First-principles data

| compound | space group | method | result |
|---|---|---|---|
| Sr3Pd3Zn2 | Cmcm | r2SCAN meta-GGA | Pd–Zn nearest-neighbor distance 2.60 Å; Sr–Pd nearest-neighbor distance 3.08 Å |
| Ta2Ru5SiB2 | P4/mbm, no. 127 | r2SCAN meta-GGA | reflectance at 450 nm 49 %; reflectance at 550 nm 51 %; reflectance at 633 nm 52 %; reflectance at 650 nm 51 % |
| C14H12O5S | P-1, no. 2 | r²SCAN+rVV10 | rate of change of the band gap with pressure -119 meV/GPa; calculated ∂E_g/∂(ln V) 1.28 eV; calculated dE_g^dir/d ln V 1.25 eV; bulk modulus 10.7 GPa |
| Hf3MnB7 | Cmcm, no. 63 | r2SCAN meta-GGA | bulk resistivity times mean free path along the axis where the product is largest 26.3 ×10⁻¹⁶ Ω m²; degree of transport spin polarisation 2 % |